Calculations on Mg2CdZnS4 (I-42m) with DFT-r2SCAN yield a hole mass (harmonic mean over directions) of 0.546 m_e and a highest zone-centre vibration of the computed cell of 347.5 cm⁻¹.
Calculations on MnPdNi₄ intermetallic (F-43m) with HISS (remark: doubtful) yield a spin polarisation near the Fermi level of -46.91 %.
Calculations on ordered Zn₀.₂₅Mg₀.₇₅ (P-6m2) with DFT-r2SCAN yield a lowest optical phonon at the zone centre (negative if imaginary) of 89.82 cm⁻¹.
Calculations on the hafnium tungsten oxide HfW₂O₈ (P-3m1) (under biaxial strain of +1.6% in the (0001) plane, other dimensions fixed) with DD-r2SCANH yield a calculated band gap of 6.85 eV.
With DFT-PBEsol, we obtain for HgGaAlS3Se (P1) a mean electronic relative permittivity of 6.947 and a long-wavelength refractive index (mean over directions) of 2.636.
Calculations on ordered Mg₀.₅Cd₀.₂₅Zn₀.₂₅Te (P-4m2) with WC yield a lowest optical phonon at the zone centre (negative if imaginary) of 29.39 cm⁻¹.
With TPSS, we obtain for V₂Co intermetallic (I4/mcm) a density of states within about 0.4 eV of the Fermi level of 1.171 states/eV per atom.
With rVV10, we obtain for the vanadium telluride VTe₂ (P-6m2) ((0001) in-plane biaxial strain of +1%) a net moment of 0.31 μB/atom.
Calculations on the barium gold arsenide Ba₂AuAs (R-3m) with AM05 yield a transverse speed of sound in a polycrystal of 1.466 km/s and an elastic Debye temperature of 146.1 K.
With rev-vdW-DF2, we obtain for BaYSe₂F (P4/mmm) ((001) in-plane biaxial strain of -1%) an energy relative to the unstrained cell of 2.612 meV/atom and a mean in-plane stress, positive in tension of -1.566 GPa.
With DFT (LDA), we obtain for the magnesium yttrium nitride Mg₂YN (R-3m) a density of states within about 0.2 eV of the Fermi level of 0.545 states/eV per atom and a mean Fermi velocity of 2.823 10⁵ m/s.
With SevenNet-l3i5 (machine-learned potential), we obtain for W2Ti2Ge3Si5 (P4mm) a shear modulus (Hill average) of 65.33 GPa, a Young's modulus (Hill average) of 174.2 GPa, an elastic constant C11 of 306.9 GPa, an elastic constant C12 of 120.5 GPa, an elastic constant C13 of 86.96 GPa and an elastic constant C33 of 362.6 GPa.
With DFT-r2SCAN, we obtain for Y₂VIr₃ intermetallic (R-3m) a density of states within about 0.2 eV of the Fermi level of 0.555 states/eV per atom.
Calculations on the tantalum molybdenum silicide Ta₂MoSi₆ (C222) with DFT-PBEsol yield a volume of 14.0 Å³/atom.
Calculations on AlB5N6 (P3m1) (at 10 GPa) with DFT-HSE06 yield a calculated band gap of 4.75 eV.
With DFT-r2SCAN, we obtain for IrCuZnAl (I-4m2) a density of 10.97 g/cm³, a mean distance to the nearest neighbour of 2.617 Å, a lattice constant a of 3.861 Å, a lattice constant c of 7.071 Å and a mean distance from the Al site to its 12 nearest neighbours of 2.655 Å.